DFT results

model SiOCH: methylated a-SiO2, 2.8 Si-CH3 nm⁻², 1.4 OH nm⁻², reaction O-H* + WF6 → O-WF5* + HF, lateral cell area 1.45 nm², under 10 Pa of gas by transition-state theory on rev-vdW-DF2//r²SCAN+rVV10 (remark: this method missed its lab check on sticking probabilities; one patch of a glass that a learned potential made; the slab may have a lower form) => Arrhenius activation energy for reaction from the adsorbed state (250 °C) 0.83 eV, base-10 logarithm of the unimolecular rate constant from the adsorbed state in s⁻¹ at 250 °C 3.2, log10(k_rev/s⁻¹) at 250 °C 3.9, log10 of the reaction probability per surface collision at 250 °C -9.8
bare W(110), reaction Mo(CO)6 → Mo(CO)6* (between the inhibitors) at a full inhibitor layer of isopropanol (bound by iPrOH → C3H7O* + ½ H2; 4.0 per nm²), 1.48 nm² cell, gas at 10 Pa by transition-state theory on optB88-vdW//r²SCAN+rVV10 (remark: not checked against measurements; from a constrained structure, not a true saddle; the inhibitors move aside, over an unknown barrier; the top may be a constrained point on the way into the layer; with estimated vibrations) => Arrhenius activation energy for reaction from the adsorbed state (250 °C) 1.43 eV, base-10 logarithm of the unimolecular rate constant from the adsorbed state in s⁻¹ at 250 °C -3.4, log10(k_rev/s⁻¹) at 250 °C -16.6, log10 of the reaction probability per surface collision at 250 °C -15.2